Q: What does r2SCAN+rVV10 give for orthorhombic Ni11LiCs8S16 (Amm2, No. 38)?
A: The largest on-site spin moment is 0.264 μ_B.

Q: What does r2SCAN+rVV10 give for ilmenite NiTiO3 (R-3) (remark: not the ground state)?
A: The largest on-site spin moment is 1.665 μ_B.
Experiment gives it an ordered moment of 2.25 μB (ilmenite, for Ni).

Task: estimate the DFT-r2SCAN result for substitutional Sc on the Sr site (Sc_Sr) in monoclinic WSrO4 (C2/c, No. 15) (1 in 4) (remark: doubtful: differences from other cells or methods may come from unequal k-meshes, smearings or other settings).
Answer: largest on-site spin moment 0.364 μ_B

Q: What does DFT-PBEsol give for the neutral Co vacancy (V_Co) (site 1 of 2) in tetragonal Al4Co3Rh (P4/mmm, No. 123) (32-atom cell)?
A: The largest on-site spin moment is 0.186 μ_B.